DFT results

| formula | symmetry | system | method | remark | result |
|---|---|---|---|---|---|
| monoclinic zirconia | - | complex of Y at the Zr position and C at the O position, charge +2, spin 1/2, on the O site with 3 Zr at a mean 2.09 Å, about C1 symmetry, nucleus: Zr with 7 O at 2.10 to 2.23 Å, 2.93 Å from the atom with the most spin | r2SCAN on HSE06 geometries | - | ⁹¹Zr quadrupole coupling constant C$_{Q}$ 21.0 MHz; Voronoi spin population of the atom 0.012 electrons |
| 3C-SiC | F-43m | W on Si's site, net spin 1 μB at charge +1 and 2 μB at charge 0 | DD-r2SCAN | such values missed their lab check | Franck–Condon energy E$_{FC}$ in final charge state +1, from the ground-state geometry of initial charge state 0 0.32 eV; HR factor, q = +1, starting at the q = 0 geometry 3.8; effective vibrational quantum ħΩ at charge +1 along the generalized coordinate Q between charge states +1 and 0 78 meV; Franck–Condon energy E$_{FC}$ in final charge state 0, from the ground-state geometry of initial charge state +1 0.32 eV; HR factor, q = 0, starting at the q = +1 geometry 3.7; effective vibrational quantum ħΩ at charge 0 along the generalized coordinate Q between charge states +1 and 0 77 meV |
| polar orthorhombic (Pca21) HfO2 with Mg on 6.25% of the cation sites and Mo on 6.25% of the cation sites | - | stress-free, one quasi-random Hf28Mg2Mo2O64 cell, uniform polarization reversal with the polar and spacer layers swapping roles | r²SCAN | not checked against measurements | energy of the switched state referenced to the as-built state, dopants staying on the same sites 4.5 meV per formula unit; switched charge density along c divided by two (P$_{s}$) 50.8 μC cm⁻² |
| clean Ru(0001) | - | O atom (bonded to C and Hf, and to Ru of the surface; one of 3 alike) of intact adsorbed Hf(OtBu)4, adsorbed at an areal density of 0.63/nm² | r2SCAN ΔSCF on r2SCAN+rVV10 geometries | its lab check passed, but had no case like this | O 1s core-level binding energy relative to E$_{F}$ (calibrated against one experimental peak) 530.89 eV |
| (111) surface of silicon covered by hydrogen atoms | - | band of the bend of GeH bonded to three Si (4 modes per cell) at the reacting site before the step H* + H* → H2(g) (at two neighbouring top atoms (Ge-H and Ge-H)), simulation cell of 1.2 nm² | GGA-PBEsol | not checked against measurements | IR intensity per cell with the field normal to the surface 0.0 km/mol |
| a-In–Ga–Zn–O with cation ratio In:Ga:Zn = 1:4:1 | - | O atom (bonded to 1 In, 2 Ga and 1 Zn; 3.85 Å from the defect) at an O vacancy holding one H (charge +1; as H on metal; the missing O was bonded to 1 In, 1 Ga and 1 Zn; nearest metals Ga at 2.1 Å, Zn at 2.1 Å, In at 2.7 Å, Ga at 2.7 Å and Zn at 3.1 Å) | r²SCAN | such values missed their lab check; a learned potential made the glass | ¹⁷O C_Q 2.74 MHz; quadrupolar asymmetry 0.55 |
| a-In–Ga–Zn–O with cation ratio In:Ga:Zn = 3:2:1 | - | O atom (bonded to 1 In and 2 Ga; 2.80 Å from the defect) at an O vacancy holding two H (charge +2; as one H on metal and a hydroxyl; the missing O was bonded to 3 In and 1 Ga; nearest metals In at 2.1 Å, In at 2.2 Å, Ga at 2.4 Å, In at 2.4 Å and Ga at 3.7 Å) | r²SCAN | not checked against measurements; a learned potential made the glass; without the cell's charged background, about 0.2 eV higher per unit of positive charge; with the core hole its sign may differ | ΔE$_{B}$(O 1s, initial state) with respect to the pristine-film O average -0.87 eV; defect-induced initial-state shift in the O 1s binding energy of the same atom -0.28 eV |
| Hf0.5Zr0.5O2/SiO2 on Si(001) | - | Si atom (bonded to 3 O at 1.62 to 1.65 Å and 1 Si at 2.42 Å; 1.6 Å from the defect's centre; 2.6 Å into the amorphous SiO2 from the Si/SiO2 interface at the channel's lower face) at an O vacancy (charge 0; 2.3 Å into the amorphous SiO2 from the SiO2/Hf0.5Zr0.5O2 interface nearest the channel's lower face) in a stack | PBEsol ΔSCF on HSE06 geometries | atoms' shifts narrowly missed their lab check; one small model of the interface; includes a wider rearrangement of the stack; the frozen core made Si's shifts 12% too large in test molecules | Si 2p core-level shift (CLS) referenced to the same atom in the defect-free cell -0.87 eV; initial-state component of the Si 2p CLS vs. the same atom in the defect-free cell -0.44 eV; ΔE$_{B}$^final(Si 2p), screening term only, vs. the same atom without the defect -0.43 eV |
| gas-phase dissociative ionization e⁻ + P(NEtMe)2(OH) → P(NEtMe)(OH) + NEtMe⁺ (rearranged) + 2 e⁻ | - | - | B2GP-PLYP-D3(BJ)//ωB97X-D3(BJ) | not checked against measurements | thermochemical threshold at 0 K 8.18 eV |
| boron phosphide | F-43m, #216 | Cu interstitial at the (111) coherent twin boundary, rotation-related twin domains, q = +1, E − E$_{bulk}$, with E$_{bulk}$ at its most stable bulk site on the polar boundary's lower-energy side | r2SCAN (VASP) | not checked against measurements; uncertain by about 0.005 eV from the potential step across the fault | relative defect energy ΔE at a site neighbouring 3 B, 0.4 Å from the fault mid-plane on the anion-face side 0.134 eV; site energy E$_{site}$ for a position adjacent to 4 B and offset 2.3 Å from the middle of the fault toward the cation-polar face 0.037 eV; E$_{site}$ (2.3 Å from the fault midplane toward the anion face, neighbors: 4 P + 6 B) 0.835 eV; site energy E$_{site}$ for a position adjacent to 4 P and 6 B, offset 3.0 Å from the middle of the fault toward the cation-polar face 0.840 eV; relative defect energy ΔE at a site neighbouring 4 B, 3.0 Å from the fault mid-plane on the anion-face side -0.001 eV; site energy E$_{site}$ for a position adjacent to 4 B and offset 4.9 Å from the middle of the fault toward the cation-polar face 0.049 eV |
| ordered Hf$_{0.5}$Zr$_{0.5}$O$_{2}$ | Pc, #7 | complex of Y at the Zr position and N at the O position, polar orthorhombic phase, Hf and Zr in alternate (001) planes, charge +1, spin 1/2, on the O site with 2 Hf and 1 Zr at a mean 2.11 Å, about C1 symmetry, nucleus: Zr with 7 O at 1.99 to 2.26 Å, 2.99 Å from the atom with the most spin | HSE | the isotropic part is numerically unsure by about 3 MHz; the isotropic part lacks core polarization | zirconium-91 principal hyperfine coupling (smallest in magnitude) -4.29 MHz; ⁹¹Zr principal hyperfine coupling constant of intermediate magnitude -4.48 MHz; largest-magnitude principal value of the ⁹¹Zr hyperfine tensor -8.46 MHz |
| the gas-phase abstraction Rh(MeCp)(chd) + H → Rh(cyclo[CH2CHCHCHCHCH])(MeCp) + H2 | - | chd: 1,3-cyclohexadiene | transition-state theory with Eckart tunneling on PBE0-D3(BJ)//ωB97X-D3(BJ) | not checked against measurements | log10 k at 100 °C (high-pressure limit, k in cm³ molecule⁻¹ s⁻¹) -10.8; log10 k at 200 °C (high-pressure limit, k in cm³ molecule⁻¹ s⁻¹) -10.8; log10 k at 300 °C (high-pressure limit, k in cm³ molecule⁻¹ s⁻¹) -10.7; log10 k at 400 °C (high-pressure limit, k in cm³ molecule⁻¹ s⁻¹) -10.7 |